First-principles data

Compound, Functional, Hf-N separation at the saddle point for the dissociating bond [Å], "Imaginary frequency of the transition state (magnitude, rigid slab) [1/cm]", "q_ads(TS), net Bader charge [e]", ΔE_ZPE‡ for the forward reaction [eV]
dissociation step *Hf(NH2)I2 → *HfI2 + *NH2 on the (100) facet of HfN terminated by both Hf and N, rev-vdW-DF2, 3.16, 208, -0.80, -0.02